| compound | functional | remark | result |
|---|---|---|---|
| Y3Si5 on H-terminated diamond(111) | r2SCAN with HSE06 band edges | this method failed its lab check | Schottky barrier Φn 4.41 eV; Schottky barrier Φp 0.89 eV |
| SiGe(001) covered by ScSn₂ | r2SCAN with HSE06 band edges | this method failed its lab check | Schottky barrier Φn 0.29 eV; Schottky barrier Φp 0.74 eV |
| WTeS on MoSTe | r2SCAN+rVV10 with HSE06 band edges | this method failed a lab check: barrier for holes | VBM of MoSTe relative to WTeS 1.191 eV |
| Sn(100)/Ni₂B(101) interface | r2SCAN+rVV10 | - | interfacial work of separation 2.67 J m-2; θc 0 deg; equilibrium interfacial distance d0 1.66 Å |
| amorphous Sc₀.₆Al₀.₄O₁.₅ on Si | r2SCAN with hybrid band edges | a learned potential made the glass; this method failed its lab check | conduction band offset (CBO, Sc₀.₆Al₀.₄O₁.₅ relative to Si) 1.591 eV; valence band offset (VBO, hole barrier) 3.744 eV |
| amorphous Nb₀.₉Sr₀.₁O₂.₃₅ on GaN | dielectric-dependent PBE0 | a learned potential made the glass | theoretical Eg,ins 5.249 eV |
| P21/c TlAsS2(001) on R3m MoS2(0001) | r2SCAN+rVV10 with HSE06 band edges | - | VBM of TlAsS₂ relative to MoS₂ 0.23 eV; CBM of TlAsS₂ relative to MoS₂ 0.97 eV |
| Ga₂O₃(100) [C2/m]/AlInAs₂(001) [P-4m2] [zincblende (100)] junction | r2SCAN+rVV10 | - | interfacial work of separation 0.57 J m-2; shortest film–substrate distance 2.30 Å; interface dipole Δ -0.10 eV |